DFT results

(010)-oriented orthorhombic CaLaNiCu surface (space group Amm2, no. 38), 5.9 Å thick film by r²SCAN => work function 3.28 eV